Crystal	Case	Functional	Remark	Result
N vacancy near the interface of SiO2 on Si3N4 (model 2)	6.3 Å into the amorphous Si3N4 from interface 2, at a site bonded to 3 Si	TASK	one site in one model; a metastable level in HSE06; the glass itself may hold the carrier; the same calculation in HSE06 missed its lab check	ε(+2/0) − E_VBM, a-Si₃N₄ 0.99 eV
an N vacancy near the interface of amorphous Al2O3 on amorphous Si3N4	3.1 Å into the amorphous Si3N4 from interface 2, at a site bonded to 3 Si	TASK	one site in one model; one charge is only metastable; the glass itself may hold the carrier; the carrier is trapped on other atoms nearby; not converged with the cell's size; the same calculation in HSE06 missed its lab check	ε(+2/+1) − E_VBM, a-Si₃N₄ -0.59 eV